Simulation summary

Ti2GaN MAX phase by PBEsol → magnetic moment 0.00 Bohr magnetons per atom
Ba4PbBi3O12 (C2/m, #12) by r²SCAN → magnetic moment 0.00 Bohr magnetons per atom
Hf3AlN (Cmcm, #63) by r2SCAN+rVV10 → magnetic moment 0.00 Bohr magnetons per atom
Mo5C2 (C2/c, #15) by r²SCAN → magnetic moment 0.00 Bohr magnetons per atom
Li4Zr3O8 (P2/c, #13) by r²SCAN → magnetic moment 0.00 Bohr magnetons per atom
In28Ga3AsO48 (P-1) by HSEsol → magnetic moment 0.00 Bohr magnetons per atom
Bi3TeS6 (P21/m, #11) by LDA → magnetic moment 0.00 Bohr magnetons per atom
Ti8CN7 (Fm-3m, #225) by PBEsol → magnetic moment 0.00 Bohr magnetons per atom
MgNi2Sb (P63/mmc, #194) by r²SCAN → magnetic moment 0.00 Bohr magnetons per atom
Ni5SiB (P4/mmm) by r²SCAN (remark: the magnetic order is undecided) → magnetic moment 0.06 Bohr magnetons per atom
Ag8Hg3Ge4OsTe8S8 (P1, #1) by r2SCANh → magnetic moment 0.00 Bohr magnetons per atom
Sr3Pd2O5 (Immm, #71) by r²SCAN → magnetic moment 0.00 Bohr magnetons per atom
MgNiAl4 (Cmcm, #63) by r²SCAN → magnetic moment 0.00 Bohr magnetons per atom
V4SiC2 (P63/mmc) by r²SCAN → magnetic moment 0.00 Bohr magnetons per atom
Mo3Zn2AlN (Fd-3m, #227) by r²SCAN → magnetic moment 0.00 Bohr magnetons per atom
Ca3FeAlSi3O12 (Ia-3, #206) by r2SCAN+U → magnetic moment 0.00 Bohr magnetons per atom
BiRuO4 (P21/c, #14) by r²SCAN → magnetic moment 0.00 Bohr magnetons per atom
In2MoO6 (P321) by r2SCAN+rVV10 → magnetic moment 0.00 Bohr magnetons per atom
Sc16Cu32AgGa15 (Im-3m, #229) by r²SCAN → magnetic moment 0.00 Bohr magnetons per atom
Mg4AgIn7 (C2/m, #12) by r2SCAN+rVV10 → magnetic moment 0.00 Bohr magnetons per atom
PbHf7(CN2)16 (C2, #5) by r2SCANh → magnetic moment 0.00 Bohr magnetons per atom
zinc-blende InSb (F-43m) by LDA → magnetic moment 0.00 Bohr magnetons per atom
MnFe64Si63 (Pm-3m) by r²SCAN → magnetic moment 0.03 Bohr magnetons per atom
La7Co2In3 (Cmmm) by r²SCAN → magnetic moment 0.00 Bohr magnetons per atom
Gd3YO6 (Ia-3, #206) by HSE06 → magnetic moment 0.00 Bohr magnetons per atom
LiSc3Pt4 (P4/mmm) by r2SCAN+rVV10 → magnetic moment 0.00 Bohr magnetons per atom
BiInS (C2/m, #12) by r2SCAN+rVV10 → magnetic moment 0.00 Bohr magnetons per atom
YMgSn2 (I-42m, #121) by r²SCAN → magnetic moment 0.00 Bohr magnetons per atom
Mg3Pd4In2 (R-3m) by r2SCAN+rVV10 → magnetic moment 0.00 Bohr magnetons per atom
ZrSnNb2(PO4)6 (R3, #146) by r2SCANh → magnetic moment 0.00 Bohr magnetons per atom
Ba5Bi3O (I4/mcm, #140) by r2SCAN+rVV10 → magnetic moment 0.00 Bohr magnetons per atom
Sc16InGe7Se32 (P-43m) by r²SCAN → magnetic moment 0.00 Bohr magnetons per atom